Calculated properties

compound  case  functional  remark  result
amorphous SiO2 with 4.1 OH per nm²  MoO2Cl2 adsorbed on a full inhibitor layer of (dimethylamino)trimethylsilane (bound by SiMe3(NMe2) + H* → SiC3H9* + C2H7N; 2.8 per nm²), 1.45 nm² cell, gas at 10 Pa  transition-state theory on rev-vdW-DF2//r²SCAN+rVV10  not checked against measurements; one patch of a glass that a learned potential made; the slab has a lower form; with estimated vibrations  log10 of the equilibrium site occupancy (fraction of sites) by the intact molecule at 400 °C, neglecting reactions -10.6
clean W(110) surface  Mo(CO)6 adsorbed on a full inhibitor layer of thiophene (bound by thiophene → C4H4S*; 2.7 per nm²), 1.48 nm² slab cell, gas phase at 10 Pa  transition-state theory on rev-vdW-DF2//r²SCAN+rVV10  not checked against measurements; with estimated vibrations  log10 of the equilibrium site occupancy (fraction of sites) by the intact molecule at 250 °C, neglecting reactions -8.6
bare Ru(0001)  bis(2,4-dimethylpentadienyl)ruthenium adsorbed on a full inhibitor layer of bis(dimethylamino)dimethylsilane (bound by SiMe2(NMe2)2 → SiC6H17N2* + ½ H2; 1.9 per nm²), 1.57 nm² cell, gas at 10 Pa  transition-state theory on optB88-vdW//r²SCAN+rVV10  not checked against measurements; with estimated vibrations  log10 of the equilibrium site occupancy (fraction of sites) by the intact molecule at 250 °C, neglecting reactions -6.9
amorphous Si3N4 with 4.3 NH2 and 4.3 NH per nm²  butyl(dimethylamino)dimethylsilane adsorbed, 2.33 nm² cell, gas at 10 Pa  transition-state theory on optB88-vdW//r²SCAN+rVV10  not checked against measurements; one patch of a glass that a learned potential made; the slab has a lower form  log10 of the equilibrium site occupancy (fraction of sites) by the intact molecule at 250 °C, neglecting reactions -6.0